Computed values

ωB97M-V//ωB97X-D3(BJ) run on gaseous LaI2, name: lanthanum diiodide finished: La 6s AO contribution to the ionized MO (vertical ionization) = 46 %, La 5d AO contribution to the ionized MO (vertical ionization) = 45 %, hole-orbital weight outside the occupied free-atom shells (vertical ionization) = 8 %, root-mean-square (RMS) radius of the orbital from which the electron is removed in vertical ionization = 2.1 Å
ωB97M-V//ωB97X-D3(BJ) run on gaseous LaH, name: lanthanum monohydride (remark: spin-contaminated; not a one-electron transition, so may not be a spectrum's first strong band) finished: La 6s AO contribution to the ionized MO (vertical ionization) = 71 %, La 5d AO contribution to the ionized MO (vertical ionization) = 24 %, hole-orbital weight outside the occupied free-atom shells (vertical ionization) = 5 %, root-mean-square (RMS) radius of the orbital from which the electron is removed in vertical ionization = 2.3 Å